Nb$_{3}$HfCN$_{2}$ (C2), substitutional antimony impurity at the niobium site (site 3 of 3), 1-in-15 replacement / HSE03 / density of states within about 0.4 eV of the Fermi level: 0.324 states/eV per atom
MgCo2P2 (I4/mmm), Fe substituting for Co, 1 in 10 / r2SCAN+rVV10 / density of states within about 0.4 eV of the Fermi level: 0.494 states/eV per atom
Ni$_{2}$Hf$_{3}$Si$_{4}$ (C2/m), substitutional germanium impurity at the silicon site (3-fold site), 1-in-12 replacement / LDA / density of states within about 0.4 eV of the Fermi level: 0.385 states/eV per atom
ordered Hf$_{0.5}$Zr$_{0.5}$V$_{2}$ (F$\bar{4}$3m) / LDA / density of states within about 0.4 eV of the Fermi level: 1.902 states/eV per atom
Ni$_{2}$TiHfSi$_{8}$ (P1), neutral silicon vacancy (site 1 of 8), supercell of 36 atoms / HSE06 (remark: doubtful: a label or description may not fit the structure that was computed) / density of states within about 0.4 eV of the Fermi level: 0.280 states/eV per atom
Gd$_{4}$Sb$_{3}$ (I$\bar{4}$3d), substitutional phosphorus impurity at the antimony site, 1-in-12 replacement / HSE06 / density of states within about 0.4 eV of the Fermi level: 0.290 states/eV per atom / spin polarisation near the Fermi level: 57.42 % / net spin moment of the cell: 124 μB / largest spin moment on one atom: 7.484 μB
Nb3Cr3C (Fd-3m), Hf substituting for Nb, 1 in 12 / r²SCAN (remark: doubtful: the average over energy may be far from the value at the Fermi level itself, and can even change the other way) / density of states within about 0.4 eV of the Fermi level: 0.681 states/eV per atom
Ba2Au7Sn (P-4m2), Zn substituting for Sn, 1 in 4 / r²SCAN / density of states within about 0.4 eV of the Fermi level: 0.325 states/eV per atom
BiSc$_{2}$Se (R$\bar{3}$m), substitutional titanium impurity at the scandium site, 1-in-14 replacement / HSE06 / density of states within about 0.4 eV of the Fermi level: 0.349 states/eV per atom
MgCoGe (P4/nmm) / AM05 / density of states within about 0.4 eV of the Fermi level: 0.617 states/eV per atom
NbTi2Si2C5 (P3m1) / HSE06 / density of states within about 0.4 eV of the Fermi level: 0.259 states/eV per atom
CaHf3N4 (P63/mmc) / r2SCAN+SOC / density of states within about 0.4 eV of the Fermi level: 0.234 states/eV per atom
Ni$_{2}$PdIrSi$_{2}$ (P4mm), neutral nickel antisite on the palladium site, supercell of 24 atoms / PBEsol / density of states within about 0.4 eV of the Fermi level: 0.401 states/eV per atom
Sn$_{4}$AuPt$_{2}$ (R$\bar{3}$m), substitutional indium impurity at the tin site (6-fold site), 1-in-16 replacement / r2SCAN+SOC / density of states within about 0.4 eV of the Fermi level: 0.323 states/eV per atom
AlY$_{4}$Se$_{2}$ (Cmcm) / r2SCAN+SOC / density of states within about 0.4 eV of the Fermi level: 0.643 states/eV per atom
Cu$_{2}$AgSbSe$_{4}$ (I$\bar{4}$2m) / LDA / density of states within about 0.4 eV of the Fermi level: 0.330 states/eV per atom